rev-vdW-DF2 with spin-orbit coupling gives a bilayer of PtSSe (Se-Pt-S from the bottom) on H-MoTe2 in AbA CaB stacking (site order bottom to top, uppercase = anion, coherently strained layers) (remark: not checked against measurements) a VBM at K relative to the vacuum level above of -5.825 eV, a contribution of layer 1 from the bottom to the valence band maximum of 98 %, a contribution of layer 2 from the bottom to the valence band maximum of 2 %, a vacuum-aligned CBM at fractional position 0.73 along Γ→K (top-side vacuum reference) of -5.140 eV, a layer 1 character of the conduction-band minimum (bottom layer = 1) of 10 % and a layer 2 character of the conduction-band minimum (bottom layer = 1) of 90 %.